RPBE on rescaled r2SCAN geometries predicts that a suspended (10$\bar{1}$0)-oriented film, 0.7 nm in thickness, of Ru in P6$_{3}$/mmc (6 atomic layers thick, both surfaces Ru-terminated and cut 0.78 Å above the subsurface layer, top surface covered by an ordered F overlayer of 8.7 atoms nm⁻²) (remark: functionals differ widely on its moments) has a maximum atomic magnetic moment of 0.21 Bohr magnetons, a lowest site magnetic moment (largest moment taken as positive) of -0.01 Bohr magnetons and a sum of local magnetic moments per 7-atom cell of 0.28 Bohr magnetons.

PBEsol predicts that a free-standing 0.87 nm diameter [2-1-10] nanowire of Co in P63/mmc (14 atoms per repeat) has a maximum atomic magnetic moment of 1.78 Bohr magnetons, a lowest site magnetic moment (largest moment taken as positive) of 1.59 Bohr magnetons and a sum of local magnetic moments per 14-atom cell of 24.00 Bohr magnetons.

RPBE on rescaled PBEsol geometries gives an unsupported nanowire of diameter 1.06 nm with its axis along [111], made of CoAl in Pm$\bar{3}$m (38 atoms/cell, cell formula Al$_{19}$Co$_{19}$) a maximum atomic magnetic moment of 0.84 Bohr magnetons, a lowest site magnetic moment (largest moment taken as positive) of -0.02 Bohr magnetons and a sum of local magnetic moments per 38-atom cell of 9.45 Bohr magnetons.

RPBE on rescaled r2SCAN geometries predicts that a suspended (110)-oriented film, 1.05 nm in thickness, of RuAl in Pm$\bar{3}$m (thickness of 5 atomic planes) (remark: functionals differ widely on its moments) has a maximum atomic magnetic moment of 0.00 Bohr magnetons.

r2SCAN gives an unsupported nanowire of diameter 0.45 nm with its axis along [010], made of TiSi in Pnma (4 atoms/cell, cell formula Ti$_{2}$Si$_{2}$) (remark: a lower magnetic state may have been missed; magnetic here, unlike the bulk, perhaps spuriously) a maximum atomic magnetic moment of 1.24 Bohr magnetons, a lowest site magnetic moment (largest moment taken as positive) of -0.02 Bohr magnetons and a sum of local magnetic moments per 4-atom cell of 2.44 Bohr magnetons.

RPBE on rescaled r2SCAN geometries predicts that a free-standing 1.21 nm diameter [110] nanowire of TiN in Fm-3m (36 atoms per repeat, as Ti18N18) has a maximum atomic magnetic moment of 0.62 Bohr magnetons, a lowest site magnetic moment (largest moment taken as positive) of -0.62 Bohr magnetons and a sum of local magnetic moments per 36-atom cell of 0.01 Bohr magnetons.

r2SCAN predicts that an unsupported nanowire of diameter 0.98 nm with its axis along [111], made of CoSi in P2$_{1}$3 (54 atoms/cell, cell formula Co$_{27}$Si$_{27}$) (remark: partly reconstructed from the ideal cut; magnetic here, unlike the bulk, perhaps spuriously) has a maximum atomic magnetic moment of 1.52 Bohr magnetons, a lowest site magnetic moment (largest moment taken as positive) of -0.82 Bohr magnetons and a sum of local magnetic moments per 54-atom cell of 15.95 Bohr magnetons.

r2SCAN gives an unsupported nanowire of diameter 1.34 nm with its axis along [110], made of Nb in Im$\bar{3}$m (36 atoms in one repeat length) (remark: magnetic here, unlike the bulk, perhaps spuriously; functionals differ widely on its moments) a maximum atomic magnetic moment of 0.49 Bohr magnetons, a lowest site magnetic moment (largest moment taken as positive) of -0.10 Bohr magnetons and a sum of local magnetic moments per 36-atom cell of 3.28 Bohr magnetons.